1. Li2MgIn [Fm-3m], (110) surface, 14.1 Å film: r2SCAN+SOC DOS near E_F (about ±0.2 eV) 0.383 states/eV per atom
2. WPd3Cu2 intermetallic [P4/mmm]: EAM (force field) (remark: doubtful: it relaxed to a cell whose proportions differ from the given one's by over 8%) Voigt–Reuss–Hill shear modulus 39.24 GPa, E_Hill 108.6 GPa, elastic constant C11 228.3 GPa, elastic constant C12 94.95 GPa, elastic constant C13 142.4 GPa, elastic constant C33 185.7 GPa
3. Au2GeO3 [Cc]: PBEsol (remark: doubtful: two programs disagree under PBEsol) enthalpy of formation -0.62 eV atom⁻¹
4. post-perovskite MgGeO3 [Cmcm], Mo dopant on a Ge site, on 1 of 6 sublattice sites: LDA+U M_tot per cell 2.001 μ_B
5. Cs2RuCl2Br4 [I4/mmm]: HSE12s maximum local spin moment 1.780 μ_B
6. Sc8P2TeSeS4 [C2/m]: PBEsol DOS near E_F (about ±0.4 eV) 0.453 states/eV per atom, excess enthalpy over a mechanical mixture of Imma Sc4PSeS2 and Imma Sc4PTeS2 -13.86 meV per atom
7. NbPdAu7 intermetallic [Imm2]: PET-OMAD-S (machine-learned potential) enthalpy of formation -0.05 eV atom⁻¹
8. In4NP3 [Amm2], neutral vacancy on the N sublattice, calculated in a cell of 32 atoms: r2SCAN+rVV10 computed ε(lowest unoccupied) − ε(highest occupied) 0.000 eV
9. platinum nickel selenide Pt3NiSe8 [R-3m], P dopant on a Se site (next to 3 Pt), on 1 of 32 sublattice sites: LDA DOS near E_F (about ±0.4 eV) 0.282 states/eV per atom
10. Mg3Au2Zn2 [Cmmm], (110) surface, 11.9 Å film: r2SCAN DOS near E_F (about ±0.2 eV) 0.343 states/eV per atom
11. YMoN3 [Pmc21], (110) surface, 12.1 Å film: HSE06 surface energy per unit area 1.33 J m-2
12. rhodium platinum germanide RhPtGe [F-43m], neutral Rh antisite on the Ge site, pure-element reservoirs, 24-atom supercell: LDA (remark: doubtful: it includes the strain energy of another functional's geometry) E_form 3.64 eV
13. Y2Cu2P3 [P-1], neutral P vacancy (4-fold site), 28-atom cell, from the pure elements: PET-OMat-S (machine-learned potential) E_form 2.66 eV
14. Ta4FeZn intermetallic [P4/mcc], (101) surface plane, slab thickness = 3.9 Å: HSE06 WF 4.22 eV
15. NbWMo2Te8 [P-6m2], Bi substituting for Te (site 1 of 4), 1 in 32: LDA (remark: doubtful: the cells may differ in a second way, such as a distortion that only some of them made, so their differences needn't come from the stated change) DOS near E_F (about ±0.4 eV) 0.387 states/eV per atom
16. (11-20)-oriented RbMgSbBr6 surface [P312], slab thickness = 14.1 Å: PBEsol+D3 ionisation energy 6.56 eV
17. gadolinium tantalum oxide GdTaO4 [P2/c], (010) surface plane, slab thickness = 16.4 Å: HSE06 (remark: doubtful: the k-points may have missed a band edge, or a crossing of bands) conduction band minimum below the vacuum level 2.79 eV
18. (110)-oriented B2NP surface [Pmc21], slab thickness = 10.0 Å: PBEsol ionisation energy 5.14 eV
19. molybdenum manganese aluminum carbide Mo3MnAl2C2 [P3m1]: HISS DOS near E_F (about ±0.2 eV) 0.300 states/eV per atom, spin polarization near E_F 20.45 %, maximum local spin moment 3.121 μ_B
20. magnesium copper phosphide Mg2Cu3P [P63/mmc], Ag dopant on a Mg site, on 1 of 12 sublattice sites: PET-OMat-S (machine-learned potential) substitutional energy 0.36 eV
21. iron cobalt nitride FeCo3N4 [P-43m]: PET-OMat-S (machine-learned potential) Voigt–Reuss–Hill shear modulus 39.46 GPa, E_Hill 112.5 GPa, ω_max(Γ) of the simulation cell 633.9 cm^-1, Voigt-Reuss-Hill Poisson ratio ν_VRH 0.426, aggregate compressional wave velocity V_P 6.986 km s⁻¹, polycrystalline shear wave velocity 2.507 km s⁻¹
22. Zr5Al intermetallic [P-62m]: rMS-RPBEl mean atomic volume 22.1 Å^3/atom
23. scandium hafnium nitride ScHf6N8 [Fm-3m], neutral vacancy on the N sublattice (5-fold site), calculated in a cell of 60 atoms: HSE06 DOS near E_F (about ±0.4 eV) 0.149 states/eV per atom
24. MgSc4PdCu2 intermetallic [R-3m], (11-20) surface plane, slab thickness = 4.7 Å: LDA computed band gap E_g 0.00 eV
25. Sc3Au2Al2Zn2 intermetallic [Cm]: optB86b-vdW computed band gap E_g 0.00 eV
26. zirconium lead telluride Zr5Pb3Te [P63/mcm], Hf dopant on a Zr site (8-fold site), on 1 of 20 sublattice sites: r2SCAN cell parameter a 8.842 Å, unit cell dimension c 6.183 Å, average of the 8 shortest interatomic distances from the doping site 3.123 Å, relative change in volume per atom -0.154 %
27. yttrium scandium indium nitride YSc3In2N6 [C2], Si dopant on a N site (site 1 of 3), on 1 of 18 sublattice sites: HSE06 computed maximum bandgap in the neighbourhood of the Fermi energy 1.094 eV, computed ε(lowest unoccupied) − ε(highest occupied) 0.000 eV
28. barium strontium platinum boride Ba2SrPt7B2 [C2/m], neutral vacancy on the B sublattice, calculated in a cell of 36 atoms: PBEsol DOS near E_F (about ±0.4 eV) 0.315 states/eV per atom
29. Fe2IrAl3 [P4/mmm]: PBEsol+DMFT largest persistent d-electron local moment in the paramagnet 0.506 μ_B, largest instantaneous d-shell moment m_inst 1.690 μ_B, quasiparticle mass enhancement 1/Z 1.621
30. Sr3AgIn intermetallic [Cmcm]: PBEsol (remark: without LO-TO splitting) highest Γ-point phonon frequency 128 cm^-1
31. Sc6FeRu8Sn3 intermetallic [Cm], pair in the middle configuration: r2SCAN (remark: doubtful: the reference from which the result counts may be unsound) E(pair) − E(isolated defects) 0.026 eV
32. MnAlF5 [Cmcm], Ge substituting for Al, 1 in 6: HSE06 maximum local spin moment 4.666 μ_B